Calculations on a sheet of 4H-PbI2 (layer count 4) with LDA yield an electron affinity (EA) of 4.30 eV. With PBEsol, we obtain for the (001) surface plane of RhCu (space group I4_1/amd, tetragonal) (film thickness 11.1 Å) a surface energy of 2.43 J m-2. With r²SCAN+SOC, we obtain for Cu_{Cd} in NaCdSb (space group P4/nmm, tetragonal) (substituted fraction x = 1/8) a substitution energy E_sub of 0.60 eV. Calculations on Zr3RuZn2 (space group P-3m1, trigonal) with HSE06 yield a calculated HOMO-LUMO gap of 0.027 eV. Calculations on O_{N} in CsC2N2I3 (space group Pmmn, orthorhombic) (substituted fraction x = 1/8) with r2SCAN yield a unit-cell edge length a of 6.819 angstrom, a lattice constant b of 16.44 angstrom, a c-axis lattice parameter of 4.747 angstrom, a mean nearest-neighbor distance dNN of the dopant site of 1.134 angstrom and a volumetric strain based on volume per atom of 1.192 %. With PBEsol, we obtain for the (110) surface plane of LiInF3 (space group P-1, triclinic) (film thickness 8.8 Å) a work function of 5.21 eV. Calculations on Sb_{Se} in La2OSe2 (space group Ibam, orthorhombic) (substituted fraction x = 1/12) with r²SCANh yield a calculated width of the largest electronic gap close to EF of 1.044 eV, a calculated HOMO-LUMO gap of 1.044 eV, a cell spin magnetic moment of 1 Bohr magnetons and a highest spin moment of any atom of 0.414 Bohr magnetons. With PBEsol, we obtain for As substituting for Sb (site 3 of 3) in La2Ir3AgSb4 (space group C222) (1 in 12) a density of states N(E) averaged over approximately EF ± 0.4 eV of 0.480 states/eV per atom. Calculations on a neutral V vacancy (5-fold site) in TaNbV2O10 (space group P1) (28-atom cell) with r2SCAN (remark: doubtful) yield a cell spin magnetic moment of 1 Bohr magnetons and a highest spin moment of any atom of 0.785 Bohr magnetons. Calculations on Nb_{Ta} in Zr3TaS8 (space group R-3m, rhombohedral) (substituted fraction x = 1/4) with HISS yield a density of states N(E) averaged over approximately EF ± 0.4 eV of 0.272 states/eV per atom. With PBEsol, we obtain for the (110) surface plane of TiFeCuAl (space group F-43m, cubic) (film thickness 4.1 Å) a work function of 4.22 eV. Calculations on B2 ErZn (space group Pm-3m, cubic) with PBEsol+U+SOC yield a density of states N(E) averaged over approximately EF ± 0.2 eV of 0.981 states/eV per atom, a highest spin moment of any atom of 2.867 Bohr magnetons and a largest magnitude of the atomic orbital moment μL of 3.383 Bohr magnetons. With HSE06, we obtain for K2CuBrCl6 (space group I4/mmm, tetragonal) an atomic volume of 30.1 Å³/atom. Calculations on the (110) surface plane of RuPtP (space group F-43m, cubic) (film thickness 3.9 Å) with rMGGAC yield a density of states N(E) averaged over approximately EF ± 0.2 eV of 1.125 states/eV per atom. Calculations on GaAl3PSb3 (space group Amm2, orthorhombic) with r2SCAN yield a unit-cell edge length a of 4.233 angstrom, a lattice constant b of 8.478 angstrom and a c-axis lattice parameter of 11.97 angstrom. With r2SCAN, we obtain for Co_{Cu}⁰ (next to 4 Co and 8 Cu) in CoAgCu6 (space group P4/mmm, tetragonal) (calculated in a cell of 32 atoms) an average outward displacement of the defect's nearest neighbors of -0.005 angstrom and a maximum atomic displacement in the host lattice of 0.043 angstrom.